Computed values

tetragonal AlInAs2(100) [zincblende (110)] on top of zinc-blende AlSb(100) was studied in r2SCAN+rVV10 with HSE06 band edges, where its valence band lineup (AlInAs2 measured from AlSb) equals -0.60 eV and its conduction band lineup (AlInAs2 measured from AlSb) equals -0.75 eV.
Within r2SCAN+rVV10, I-42d ZnSnAs2(110) on P-4m2 AlInP2(100) [zincblende (110)] (remark: not checked against measurements) is found to have a valence band lineup (ZnSnAs2 measured from AlInP2) of 0.70 eV and a conduction band lineup (ZnSnAs2 measured from AlInP2) of -0.83 eV.
Within r2SCAN+rVV10 with HSE06 band edges, Fm-3m KBr(100) on Fm-3m MgO(100) is found to have a valence band lineup (KBr measured from MgO) of -0.23 eV and a conduction band lineup (KBr measured from MgO) of -1.41 eV.
tetragonal ZnSnAs2(100) on top of tetragonal AlGaAs2(001) [zincblende (100)], fit 4 was studied in HSE06 hybrid DFT (remark: not checked against measurements), where its valence band lineup (ZnSnAs2 measured from AlGaAs2) equals 0.33 eV and its conduction band lineup (ZnSnAs2 measured from AlGaAs2) equals -0.78 eV.
tetragonal CuGaS2(101) on top of cubic SrF2(110) was studied in r2SCAN+rVV10 with HSE06 band edges, where its valence band lineup (CuGaS2 measured from SrF2) equals 4.30 eV and its conduction band lineup (CuGaS2 measured from SrF2) equals -2.59 eV.
Within r2SCAN+rVV10 with HSE06 band edges, orthorhombic Ge2ON2(110) on top of tetragonal HfO2(100) is found to have a valence band lineup (Ge2ON2 measured from HfO2) of 0.51 eV and a conduction band lineup (Ge2ON2 measured from HfO2) of -1.34 eV.
scheelite CaWO4(112) on top of ε-GaSe(0001) was studied in r2SCAN+rVV10 with HSE06 band edges, where its valence band lineup (CaWO4 measured from GaSe) equals -3.13 eV and its conduction band lineup (CaWO4 measured from GaSe) equals 0.67 eV.
tetragonal ZnGeP2(110) on top of antifluorite Na2O(110) was studied in r2SCAN+rVV10 with HSE06 band edges, where its valence band lineup (ZnGeP2 measured from Na2O) equals 2.58 eV and its conduction band lineup (ZnGeP2 measured from Na2O) equals 0.86 eV.
rhombohedral Ga7Te10(01-12) on top of tetragonal AgTaF6(001) was studied in r2SCAN+rVV10 with HSE06 band edges, where its valence band lineup (Ga7Te10 measured from AgTaF6) equals 2.40 eV and its conduction band lineup (Ga7Te10 measured from AgTaF6) equals -1.31 eV.
orthorhombic Sb2S3(100) on top of perovskite YScO3(001) was studied in r2SCAN+rVV10 with HSE06 band edges, where its valence band lineup (Sb2S3 measured from YScO3) equals 1.38 eV and its conduction band lineup (Sb2S3 measured from YScO3) equals -3.14 eV.
Within r2SCAN+rVV10, tetragonal AlInP2(100) [zincblende (110)] on top of tetragonal AlGaAs2(112) [zincblende (110)], fit 4 (remark: not checked against measurements) is found to have a valence band lineup (AlInP2 measured from AlGaAs2) of -0.35 eV and a conduction band lineup (AlInP2 measured from AlGaAs2) of 0.08 eV.
cubic KCl(110) on top of tetragonal CuGaTe2(110) was studied in r2SCAN+rVV10 with HSE06 band edges, where its valence band lineup (KCl measured from CuGaTe2) equals -4.19 eV and its conduction band lineup (KCl measured from CuGaTe2) equals 1.20 eV.
orthorhombic NiFe2O4(100) [spinel (110)] on top of cubic TiNiSn(110) was studied in r2SCAN+rVV10 with HSE06 band edges, where its valence band lineup (NiFe2O4 measured from TiNiSn) equals -1.07 eV and its conduction band lineup (NiFe2O4 measured from TiNiSn) equals 0.85 eV.
monoclinic SrNb2O6(011) on top of wolframite InNbO4(11-1) was studied in r2SCAN+rVV10 with HSE06 band edges, where its valence band lineup (SrNb2O6 measured from InNbO4) equals 0.58 eV and its conduction band lineup (SrNb2O6 measured from InNbO4) equals 0.22 eV.
Within r2SCAN+rVV10 with HSE06 band edges, TiO2(112) (I41/amd) on top of spinel MgIn2S4(100) is found to have a valence band lineup (TiO2 measured from MgIn2S4) of -1.28 eV and a conduction band lineup (TiO2 measured from MgIn2S4) of -0.41 eV.
Within r2SCAN+rVV10 with dielectric-dependent hybrid r2SCAN band edges, tetragonal AgInS2(101) on top of tetragonal CdSnP2(101), fit 2 (remark: this method missed its lab check) is found to have a valence band lineup (AgInS2 measured from CdSnP2) of -0.65 eV and a conduction band lineup (AgInS2 measured from CdSnP2) of -0.18 eV.
hexagonal GaN(11-20) on top of tetragonal HfO2(100) was studied in r2SCAN+rVV10 with HSE06 band edges, where its valence band lineup (GaN measured from HfO2) equals 1.86 eV and its conduction band lineup (GaN measured from HfO2) equals -1.25 eV. When the interface of GaN with HfO2 is measured, the valence band offset is 0.5 eV (GaN's edge is the higher, ALD film, XPS) and the conduction band offset is 1 eV (HfO2's edge is the higher, plasma-enhanced ALD film, in situ XPS/UPS).
Within r2SCAN+rVV10 with HSE06 band edges, Pmc21 ScAlN2(010) [wurtzite (10-10)] on P4/mbm RbAlF4(001) is found to have a valence band lineup (ScAlN2 measured from RbAlF4) of 4.38 eV and a conduction band lineup (ScAlN2 measured from RbAlF4) of -1.07 eV.
tetragonal InGaP2(112) [zincblende (110)] on top of tetragonal AlGaAs2(112) [zincblende (110)], fit 2 was studied in HSE06 hybrid DFT (remark: not checked against measurements), where its valence band lineup (InGaP2 measured from AlGaAs2) equals -0.13 eV and its conduction band lineup (InGaP2 measured from AlGaAs2) equals -0.10 eV.
Within r2SCAN+rVV10 with HSE06 band edges, cubic PbS(110) on top of cubic LaAlO3(110) is found to have a valence band lineup (PbS measured from LaAlO3) of 2.19 eV.
Within r2SCAN+rVV10 with HSE06 band edges, monoclinic SrGa4O7(100) on top of orthorhombic RuAs2(010) is found to have a valence band lineup (SrGa4O7 measured from RuAs2) of -2.41 eV and a conduction band lineup (SrGa4O7 measured from RuAs2) of 0.97 eV.
orthorhombic Sr2Nb2O7(010) on top of tetragonal SnO(001) was studied in r2SCAN+rVV10 with HSE06 band edges, where its valence band lineup (Sr2Nb2O7 measured from SnO) equals -3.25 eV and its conduction band lineup (Sr2Nb2O7 measured from SnO) equals 0.56 eV.
Within r2SCAN+rVV10 with HSE06 band edges, P-31m SrSb2O6(10-12) on Cmc21 SrBi2Ta2O9(100) is found to have a valence band lineup (SrSb2O6 measured from SrBi2Ta2O9) of -0.73 eV and a conduction band lineup (SrSb2O6 measured from SrBi2Ta2O9) of 0.39 eV.
Within r2SCAN+rVV10 with dielectric-dependent hybrid r2SCAN band edges, cubic Ge(110) on top of tetragonal CdSiAs2(110) (remark: not checked against measurements) is found to have a valence band lineup (Ge measured from CdSiAs2) of 0.83 eV and a conduction band lineup (Ge measured from CdSiAs2) of -0.10 eV.
Within r2SCAN+rVV10 with HSE06 band edges, tetragonal ZnF2(100) on top of tetragonal Ga2AsP(100) [zincblende (110)] is found to have a valence band lineup (ZnF2 measured from Ga2AsP) of -3.86 eV and a conduction band lineup (ZnF2 measured from Ga2AsP) of 0.54 eV.
Within r2SCAN+rVV10 with HSE06 band edges, tetragonal MgF2(101) on top of grossite CaAl4O7(100) is found to have a valence band lineup (MgF2 measured from CaAl4O7) of -2.35 eV and a conduction band lineup (MgF2 measured from CaAl4O7) of 1.40 eV.
orthorhombic SnS(100) on top of cubic Gd2O3(110) was studied in r2SCAN+rVV10 with HSE06 band edges (remark: 4f levels left out), where its valence band lineup (SnS measured from Gd2O3) equals 2.34 eV and its conduction band lineup (SnS measured from Gd2O3) equals -1.82 eV.
cubic GeTe(100) on top of rhombohedral AgScO2(01-12) was studied in r2SCAN+rVV10 with HSE06 band edges, where its valence band lineup (GeTe measured from AgScO2) equals 2.62 eV and its conduction band lineup (GeTe measured from AgScO2) equals -0.62 eV.
cubic LaN(100) on top of tetragonal Cu2CdSiTe4(001) was studied in r2SCAN+rVV10 with HSE06 band edges, where its valence band lineup (LaN measured from Cu2CdSiTe4) equals -0.39 eV and its conduction band lineup (LaN measured from Cu2CdSiTe4) equals -0.89 eV.
P63/mmc MoSe2(0001) on Pnma LaRhO3(110) was studied in r2SCAN+rVV10 with HSE06 band edges, where its valence band lineup (MoSe2 measured from LaRhO3) equals -0.02 eV and its conduction band lineup (MoSe2 measured from LaRhO3) equals -0.77 eV.
cubic InSb(110) on top of tetragonal AgAlSe2(101) was studied in r2SCAN+rVV10 with HSE06 band edges, where its valence band lineup (InSb measured from AgAlSe2) equals 1.16 eV and its conduction band lineup (InSb measured from AgAlSe2) equals -1.07 eV.
Within r2SCAN+rVV10 with HSE06 band edges, cubic ZnS(110) on top of cubic AlP(110) is found to have a valence band lineup (ZnS measured from AlP) of -0.64 eV.